At the DD-PBE0 on HSE06 geometries level, a nearest-neighbor V(N)–Li(Ga) pair in wurtzite gallium(III) nitride (charge 0, spin 1/2, about Cs symmetry, nucleus: Li with 3 N at 1.95 to 1.96 Å, part of the defect, 3.51 Å from the atom with the most spin) (remark: this charge is never the stable one) shows a contact hyperfine coupling to the lithium-7 nucleus of -1.10 MHz, a dipolar HFCC A_dip of ⁷Li (A∥ = A_iso + 2A_dip) of 1.16 MHz, a C_Q(⁷Li) of -0.42 MHz and a net spin within the atom's Voronoi cell of 0.056 electrons.